First-principles data

ferroelectric lithium niobate [#161], substitutional Ti on the Li site (Ti_{Li})
functional: r²SCAN
remark: the spin is unsure
number of unpaired electrons (q = +3): 0.0
number of unpaired electrons (q = +2): 1
number of unpaired electrons (q = +1): 0.0
m_loc(Ti), q = +2, PAW-sphere projection: 0.53 μ_B

diamond cubic Si [Fd-3m], Ga on Si's site
functional: r²SCAN
number of unpaired electrons (q = 0): 1
number of unpaired electrons (q = -1): 0.0
m_loc(Ga), q = 0, PAW-sphere projection: 0.05 μ_B

C-type scandium oxide, substitutional C on the O site (C_{O})
functional: r²SCAN
remark: the spin is unsure
number of unpaired electrons (q = -2): 0.0

orthorhombic hafnium oxide [#29], substitutional Ta on the Hf site (Ta_{Hf})
functional: r²SCAN
remark: the spin is unsure
number of unpaired electrons (q = +1): 0.0
number of unpaired electrons (q = 0): 1
number of unpaired electrons (q = -1): 2
number of unpaired electrons (q = -3): 0.0
number of unpaired electrons (q = -5): 0.0
m_loc(Ta), q = 0, PAW-sphere projection: 0.67 μ_B

hafnon (hafnium silicate), substitutional Ta on the Hf site (Ta_{Hf})
functional: r²SCAN
remark: the spin is unsure
number of unpaired electrons (q = +1): 0.0
number of unpaired electrons (q = 0): 1
number of unpaired electrons (q = -1): 2
m_loc(Ta), q = 0, PAW-sphere projection: 0.76 μ_B
m_loc(Ta), q = -1, PAW-sphere projection: 1.44 μ_B

alpha-germanium selenide [#62], substitutional Sb on the Se site (Sb_{Se})
functional: r2SCAN+rVV10
number of unpaired electrons (q = +1): 0.0
number of unpaired electrons (q = 0): 1
number of unpaired electrons (q = -1): 0.0
m_loc(Sb), q = 0, PAW-sphere projection: 0.15 μ_B

wurtzite beryllium oxide [#186], substitutional La on the Be site (La_{Be})
functional: r²SCAN
remark: the spin is unsure
number of unpaired electrons (q = +1): 0.0
number of unpaired electrons (q = 0): 1

ceria (CeO2) [Fm-3m], interstitial Mo
functional: r²SCAN
remark: the spin is unsure; a lower state may be missing
number of unpaired electrons (q = +6): 0.0
number of unpaired electrons (q = +4): 2
number of unpaired electrons (q = +2): 0.0
m_loc(Mo), q = +4, PAW-sphere projection: 1.39 μ_B

ZrO2 [Pca21], Cr on Zr's site
functional: r²SCAN
number of unpaired electrons (q = +2): 0.0
number of unpaired electrons (q = +1): 1
number of unpaired electrons (q = 0): 2
number of unpaired electrons (q = -1): 3
number of unpaired electrons (q = -2): 4
m_loc(Cr), q = +1, PAW-sphere projection: 1.11 μ_B

α-GeTe [R3m], Re on Ge's site
functional: r2SCAN+rVV10
remark: the spin is unsure
number of unpaired electrons (q = +2): 3
number of unpaired electrons (q = +1): 2
number of unpaired electrons (q = 0): 1
number of unpaired electrons (q = -1): 0.0
m_loc(Re), q = +2, PAW-sphere projection: 2.04 μ_B
m_loc(Re), q = +1, PAW-sphere projection: 1.49 μ_B

orthorhombic HZO [#65], substitutional In on the Zr site (In_{Zr})
functional: r²SCAN
number of unpaired electrons (q = 0): 1
number of unpaired electrons (q = -1): 0.0

CaF2 [Fm-3m], interstitial Ti
functional: r²SCAN
remark: the spin is unsure; a lower state may be missing
number of unpaired electrons (q = +2): 2
number of unpaired electrons (q = +1): 1
number of unpaired electrons (q = 0): 0.0
m_loc(Ti), q = +2, PAW-sphere projection: 1.68 μ_B
m_loc(Ti), q = +1, PAW-sphere projection: 0.83 μ_B

3C-silicon carbide, substitutional Mg on the C site (Mg_{C})
functional: r²SCAN
number of unpaired electrons (q = +4): 0.0
number of unpaired electrons (q = +3): 1
number of unpaired electrons (q = +2): 0.0
number of unpaired electrons (q = +1): 1
number of unpaired electrons (q = 0): 0.0

trigonal yttrium oxyfluoride, substitutional Zr on the Y site (Zr_{Y})
functional: r²SCAN
remark: the spin is unsure
number of unpaired electrons (q = +1): 0.0
number of unpaired electrons (q = 0): 1
number of unpaired electrons (q = -2): 1
m_loc(Zr), q = 0, PAW-sphere projection: 0.49 μ_B
m_loc(Zr), q = -2, PAW-sphere projection: 0.57 μ_B

monoclinic YAl3N4 [#8], substitutional B on the Al site (B_{Al}), ordered compound, not a random alloy, Wyckoff site 2a, 4 × N at d_avg = 1.92 Å
functional: r²SCAN
number of unpaired electrons (q = +3): 1
number of unpaired electrons (q = +2): 0.0
number of unpaired electrons (q = +1): 1
number of unpaired electrons (q = 0): 0.0

alpha-quartz GeO2 [P3121], interstitial Si
functional: r²SCAN
remark: a lower state may be missing; the spin is unsure
number of unpaired electrons (q = 0): 0.0